* polar orthorhombic (Pca21) ZrO2 with uncompensated vacancies on 1.56% of the O sites, (111) film at 0% biaxial strain, Zr32O63 cell: LDA (remark: not checked against measurements) a-axis lattice parameter 5.211 Å, unit-cell dimension along the b axis 5.017 Å, c-axis lattice constant 5.021 Å
* polar Pca2₁ phase of ZrO<sub>2</sub> with 3.12 cat.% Mg and compensating vacancies on 1.56% of O sites, (001) growth plane, -2% biaxial strain, disorder represented by a single quasi-random Zr<sub>31</sub>MgO<sub>63</sub> supercell: GGA-PBEsol (remark: not checked against measurements) a-axis lattice parameter 5.143 Å, unit-cell dimension along the b axis 4.948 Å, c-axis lattice constant 5.151 Å
* magnesium-doped wurtzite ZnO (66.7% of cation sites), (0001) growth plane, 0% biaxial strain, disorder represented by a single quasi-random Mg<sub>32</sub>Zn<sub>16</sub>O<sub>48</sub> supercell: LDA (remark: not checked against measurements) a-axis lattice parameter 3.229 Å, c-axis lattice constant 5.059 Å
* cation-codoped polar orthorhombic HfO<sub>2</sub> containing In (3.12% of cation sites) and Ta (3.12% of cation sites), zero pressure, one Hf<sub>30</sub>InTaO<sub>64</sub> SQS: r²SCAN (remark: not checked against measurements) a-axis lattice parameter 5.249 Å, unit-cell dimension along the b axis 5.028 Å, c-axis lattice constant 5.060 Å
* wurtzite AlN with Sc on 41.7% of the cation sites, with the dopants confined to every second basal plane, stress-free, Al28Sc20N48 cell: r2SCAN+rVV10 a-axis lattice parameter 3.286 Å, c-axis lattice constant 5.107 Å
* polar Pca2₁ phase of Hf<sub>0.5</sub>Zr<sub>0.5</sub>O<sub>2</sub> with 6.25 cat.% Er and compensating vacancies on 1.56% of O sites, (111) growth plane, -2% biaxial strain, disorder represented by a single quasi-random Hf<sub>15</sub>Zr<sub>15</sub>Er<sub>2</sub>O<sub>63</sub> supercell: r2SCAN+rVV10 (remark: not checked against measurements) a-axis lattice parameter 5.209 Å, unit-cell dimension along the b axis 5.023 Å, c-axis lattice constant 5.068 Å
* cation-deficient wurtzite AlN with 2.08% of cation sites vacant to compensate Zr on 6.25% of cation sites, (0001) growth plane, 0% biaxial strain, disorder represented by a single quasi-random Al<sub>44</sub>Zr<sub>3</sub>N<sub>48</sub> supercell: r2SCAN+rVV10 (remark: not checked against measurements) a-axis lattice parameter 3.149 Å, c-axis lattice constant 4.957 Å
* rock-salt MgO with 1 Be for Mg in 16 formula units, (001) film clamped to the lattice of NbN, space group Cm, pseudocubic axes a ≤ b: LDA (remark: not checked against measurements) cell length a 4.358 Å, length of lattice vector b 4.358 Å, c lattice parameter 4.031 Å, cell volume per formula unit 19.14 Å3, largest departure of a unit-cell angle from 90° 0.2 degrees
* indium-doped wurtzite GaN (8.33% of cation sites), (0001) growth plane, +3% biaxial strain, disorder represented by a single quasi-random Ga<sub>44</sub>In<sub>4</sub>N<sub>48</sub> supercell: LDA (remark: not checked against measurements) a-axis lattice parameter 3.277 Å, c-axis lattice constant 5.103 Å
* polar orthorhombic (Pca2_1) Hf<sub>0.5</sub>Zr<sub>0.5</sub>O<sub>2</sub>, Al on 12.5% of cation sites, Ce on 6.25% of cation sites, compensating O vacancies on 3.12% of O sites, zero pressure, one Hf<sub>13</sub>Zr<sub>13</sub>Al<sub>4</sub>Ce<sub>2</sub>O<sub>62</sub> SQS: HSE (remark: not checked against measurements; the polar phase is strongly distorted) a-axis lattice parameter 5.265 Å, unit-cell dimension along the b axis 5.006 Å, c-axis lattice constant 5.082 Å
* boron-doped wurtzite AlN (4.17% of cation sites), (0001) growth plane, 0% biaxial strain, disorder represented by a single quasi-random Al<sub>46</sub>B<sub>2</sub>N<sub>48</sub> supercell: r²SCAN (remark: not checked against measurements) a-axis lattice parameter 3.086 Å, c-axis lattice constant 4.946 Å
* perovskite CaHfO3, (001) film at -3% biaxial strain, space group P21/m, pseudocubic axes a ≤ b: GGA-PBEsol (remark: not checked against measurements) cell length a 3.855 Å, length of lattice vector b 3.855 Å, c lattice parameter 4.060 Å, cell volume per formula unit 60.30 Å3, avg. ∠M–X–M (X = anion linking MX₆ octahedra) 144.1 degrees, largest departure of a unit-cell angle from 90° 1.9 degrees
* polar orthorhombic (Pca21) Hf0.5Zr0.5O2 with Be on 6.25% of the cation sites and compensating vacancies on 3.12% of the O sites, stress-free, one quasi-random Hf15Zr15Be2O62 cell: r2SCAN+rVV10 (remark: not checked against measurements) a-axis lattice parameter 5.239 Å, unit-cell dimension along the b axis 5.037 Å, c-axis lattice constant 5.081 Å
* polar orthorhombic (Pca21) Hf0.5Zr0.5O2 with Ho on 6.25% of the cation sites and compensating vacancies on 1.56% of the O sites, stress-free, one quasi-random Hf15Zr15Ho2O63 cell: HSE (remark: not checked against measurements) a-axis lattice parameter 5.270 Å, unit-cell dimension along the b axis 5.062 Å, c-axis lattice constant 5.101 Å
* wurtzite Al<sub>0.75</sub>Sc<sub>0.25</sub>N with substitutional Hf (2.08% of cations) and substitutional C (2.08% of anions), zero pressure, one Al<sub>35</sub>Sc<sub>12</sub>HfCN<sub>47</sub> SQS: GGA-PBEsol (remark: not checked against measurements) a-axis lattice parameter 3.244 Å, c-axis lattice constant 4.978 Å
* CoSi2 (space group Fm-3m), fluorite-type structure, under a constant hydrostatic pressure of 4 GPa: RPBE a-axis length 5.346 Å; vs experiment: CoSi2 (fluorite, Fm-3m) at ambient pressure: a = 5.36 Å (298 K)
* rock-salt AlN co-doped with 16.7 at.% Li and 16.7 at.% V (cation basis), zero pressure, one Al<sub>32</sub>Li<sub>8</sub>V<sub>8</sub>N<sub>48</sub> SQS: r2SCAN+rVV10 (remark: not checked against measurements) a-axis lattice parameter 4.065 Å
* superlattice of alternating (001) layers of anatase TiO<sub>2</sub> and GeO<sub>2</sub>, alternating 3 and 1 cation layers, stress-free, space group P-4m2, axes of the ideal anatase cell with a ≤ b: r2SCAN+rVV10 (remark: not checked against measurements) cell length a 3.734 Å, length of lattice vector b 3.734 Å, c lattice parameter 9.594 Å, cell volume per formula unit 33.43 Å3
* polar orthorhombic HfO<sub>2</sub> (space group Pca2_1) with 6.25% of the cations replaced by Nb and 3.12% of the anions replaced by N, zero pressure, one Hf<sub>30</sub>Nb<sub>2</sub>O<sub>62</sub>N<sub>2</sub> SQS: HSE (remark: not checked against measurements) a-axis lattice parameter 5.247 Å, unit-cell dimension along the b axis 5.024 Å, c-axis lattice constant 5.058 Å
* Nb<sub>3</sub>Be<sub>2</sub> (space group #127): r²SCAN a-axis length 6.509 Å, c lattice constant 3.363 Å; vs experiment: a = 6.49, c = 3.35 Å (D5a)
* A15 Mo<sub>3</sub>Ge: RPBE a-axis length 4.9824 Å; vs experiment: a = 4.93 Å (cubic)
* wurtzite-phase AlN in which 4.17% vacancies on the cation sublattice are compensated by 4.17% vacancies on the nitrogen sublattice, unstrained Al<sub>46</sub>N<sub>46</sub> supercell: LDA a-axis lattice parameter 3.109 Å, c-axis lattice constant 4.950 Å
* ZrO<sub>2</sub>:Ge (Pca2₁, Ge on 9.38% of cation sites), zero pressure, one Zr<sub>29</sub>Ge<sub>3</sub>O<sub>64</sub> SQS: GGA-PBEsol (remark: not checked against measurements; the polar phase is strongly distorted) a-axis lattice parameter 5.289 Å, unit-cell dimension along the b axis 5.016 Å, c-axis lattice constant 5.056 Å
* Zn-doped rocksalt GaN with 6.25% cation substitution and charge-compensating vacancies on 2.08% of the nitrogen sites, zero pressure, one Ga<sub>45</sub>Zn<sub>3</sub>N<sub>47</sub> SQS: GGA-PBEsol (remark: not checked against measurements) a-axis lattice parameter 4.233 Å